Computed values

* S diffusion within the Σ5 symmetric tilt grain boundary with (310) boundary plane and [001] tilt axis in fcc Cu: r²SCAN (remark: this method missed its lab check) segregation energy from its most stable site in bulk Cu (negative if bound) -1.03 eV